Calculated properties

Hg1 S1 Se3 Sn1 Zn1 [P1] / PET-OMAD-S (machine-learned potential) / bulk modulus: 30 GPa
Al2 Ga2 Mg1 O8 Zn1 [Imm2] / MACE-MPA-0 (machine-learned potential) / bulk modulus: 175 GPa
zinc blende cadmium(II) selenide [F-43m] / optB88-vdW / bulk modulus: 46 GPa [expt.: CdSe (P63mc): bulk modulus 55 GPa]
Co1 Rh1 [P-6m2] / PET-OMat-S (machine-learned potential) / bulk modulus: 141 GPa
Al1 Ga2 In3 N6 [P31m] / r2SCAN meta-GGA / bulk modulus: 163 GPa
Ge1 O8 Si1 Sn1 Ti1 [P1] / DFT (PBEsol) / bulk modulus: 11 GPa
Eu4SeS3 [Pm-3m] / MACE-MPA-0 (machine-learned potential) / bulk modulus: 49 GPa
Hf1 N2 W1 [P-6m2] / DFT (PBE) / bulk modulus: 294 GPa